First-principles data

NdNi₂Si₂(001) surface in I4/mmm, No. 139; RPBE; RPBE adsorption energy of N: -0.90 eV